Calculated properties

Calculations on V2MoCr [Fm-3m, #225] (under uniaxial strain of -0.75% in the [110] direction) with HISS yield a theoretical bandgap of 0.00 eV.
Calculations on bcc Li (+2.4% uniaxial strain along [001], other dimensions held) with rev-vdW-DF2 yield a theoretical bandgap of 0.00 eV. In the lab, unstrained Li (bcc, Im-3m) shows a band gap of 0 eV (a metal, no gap).
Calculations on Al$_{2}$CaPtZn [I4mm] with AM05+SOC yield a theoretical bandgap of 0.00 eV.
With HSE06, we obtain for AlCoNiRu [Pmmm] a theoretical bandgap of 0.00 eV.